{"compound": "CuAlW2O8", "space_group": "P2", "method": "PBE+U", "volume [Å³/atom]": 10.9}
{"compound": "NbPtSe2Te2", "space_group": "P2/m, no. 10", "method": "PW91", "remark": "doubtful: it includes the strain energy of another functional's geometry", "formation energy [eV/atom]": -0.36}